DFT results

Zr2N2Se (space group P63/mmc), at 12 GPa | r²SCAN | volume 14.4 Å³/atom